Computed values

| Crystal | System | Functional | Remark | Shift in adsorption energy vs. the clean surface (positive if weaker) [eV] |
|---|---|---|---|---|
| Rh(CH2CHCH) adsorbed on Al/Rh-terminated RhAl(110) precovered with 11.9 Al per nm² | 1.01 nm² cell | optB88-vdW//rev-vdW-DF2 | the same calculation in rev-vdW-DF2 missed its lab check on clean surfaces; it binds differently on the clean surface | -2.51 |
| H2 adsorbed on Si-terminated PtSi(011) (axes b < a < c) precovered with 6.3 Cl per nm² | 1.58 nm² cell | optB88-vdW//rev-vdW-DF2 | the same calculation in rev-vdW-DF2 missed its lab check on clean surfaces; an adsorbed state may be short-lived | 0.00 |
| RhCl(CO) adsorbed on Si-terminated MnP-type RhSi(011) (axes b < a < c) precovered with 3.8 Cl per nm² | 1.58 nm² cell | r2SCAN+rVV10//rev-vdW-DF2 | the same calculation in rev-vdW-DF2 missed its lab check on clean surfaces; an adsorbed state may be short-lived | 0.13 |
| SiH3SiH2 on Cl-precovered (5.7 nm⁻²) Ni-terminated δ-Ni2Si(100), b<a<c | 1.05 nm² cell | RPBE//rev-vdW-DF2 | the same calculation in rev-vdW-DF2 missed its lab check on clean surfaces; the layer rearranges into a higher form than its reference, and a lower one may exist; an adsorbate has partly split; a bond is so stretched that an adsorbate may be little more than its pieces | 1.68 |
| TaI5 adsorbed on the Si-terminated TaSi2(10-12) surface pre-covered by 6.5 I nm⁻² | 1.53 nm² cell | RPBE//rev-vdW-DF2 | the same calculation in rev-vdW-DF2 missed its lab check on clean surfaces; the surface itself rearranges; an adsorbed state may be short-lived; it may split as it lands; the search may have missed a lower arrangement of the layer; the clean surface was searched harder than the layer; it binds differently on the clean surface | 1.26 |
| Ru(dmbd)(CO)3 adsorbed on Ru(10-15) precovered with 5.9 CO per nm² | 1.69 nm² cell, dmbd: 2,3-dimethylbutadiene | optB88-vdW//rev-vdW-DF2 | the same calculation in rev-vdW-DF2 missed its lab check on clean surfaces; it may split as it lands | 0.41 |
| OOH on Cl-precovered Rh(111) (6.0 Cl/nm²) | 1.01 nm² cell | optB88-vdW//rev-vdW-DF2 | the same calculation in rev-vdW-DF2 missed its lab check on clean surfaces; an adsorbed state may be short-lived; a bond is so stretched that an adsorbate may be little more than its pieces; includes a transfer of charge that depends on the cell, and is probably overstated | 0.36 |
| NiCp(NO) adsorbed on Ni/Si-terminated NiSi(111) precovered with 1.9 (Cp) per nm² | 1.54 nm² cell | rev-vdW-DF2 | this method missed its lab check on clean surfaces; the clean surface's cell may differ in width | 0.15 |
| SiH3SiH2 adsorbed on Si-terminated Mo3Si(110) precovered with 8.9 Si per nm² | 1.35 nm² cell | RPBE//rev-vdW-DF2 | the same calculation in rev-vdW-DF2 missed its lab check on clean surfaces; an adsorbate has partly split | 0.80 |
| SiH3SiHSiH3 adsorbed on Si-terminated CoSi2(111) precovered with 0.7 iPr-dad per nm² | 1.49 nm² cell, iPr-dad: 1,4-diisopropyl-1,4-diazabutadiene | rev-vdW-DF2 | this method missed its lab check on clean surfaces; a pose with a barely broken bond is lower; an adsorbed state may be short-lived; a bond is so stretched that an adsorbate may be little more than its pieces; the clean surface was searched harder than the layer; the clean surface's cell may differ in width | 0.26 |
| SiH3 adsorbed on Mo(110) precovered with 1.7 acac per nm² | 1.75 nm² cell, acac: acetylacetonate | rev-vdW-DF2 | this method missed its lab check on clean surfaces; an adsorbed state may be short-lived; the search may have missed a lower arrangement of the layer; the clean surface's cell may differ in width | -0.02 |
| SiHI2 adsorbed on the Si-terminated NbSi2(10-12) surface precovered with 13.7 Si atoms/nm² | 1.53 nm² cell | r2SCAN+rVV10//rev-vdW-DF2 | the same calculation in rev-vdW-DF2 missed its lab check on clean surfaces; an adsorbed state may be short-lived; the layer has a lower arrangement that the search missed | 0.04 |
| H2 adsorbate on RuSi(110) in the CsCl structure, terminated by both Ru and Si, carrying 6.2 preadsorbed P per nm² | 0.97 nm² cell | optB88-vdW//rev-vdW-DF2 | the same calculation in rev-vdW-DF2 missed its lab check on clean surfaces; it binds differently on the clean surface | 0.16 |
| TiF4* on F-precovered Al-terminated γ-TiAl(110) (17.5 F per nm²) | 1.37 nm² cell | rev-vdW-DF2 | this method missed its lab check on clean surfaces; the surface itself rearranges; the layer rearranges into a lower form than its reference; an adsorbed state may be short-lived; the layer has a lower arrangement that the search missed; the search may have missed a lower arrangement of the layer; may include a further rebuilding of the surface; it binds differently on the clean surface | 2.20 |
| adsorbed Ir(CH2CHCH2)3 on Ir(111) with preadsorbed NH at 5.6 per nm² | 1.61 nm² cell | r2SCAN+rVV10//rev-vdW-DF2 | the same calculation in rev-vdW-DF2 missed its lab check on clean surfaces; the layer has a lower arrangement that the search missed; the search may have missed a lower arrangement of the layer; it binds differently on the clean surface | 0.76 |
| Ti(CH3CH(CH3)O)4 adsorbed on Si-terminated C54-TiSi2(111) precovered with 8.8 Si per nm² | 1.82 nm² cell | RPBE//rev-vdW-DF2 | the same calculation in rev-vdW-DF2 missed its lab check on clean surfaces; the search may have missed a lower arrangement of the layer; the clean surface was searched harder than the layer; it binds differently on the clean surface | -0.10 |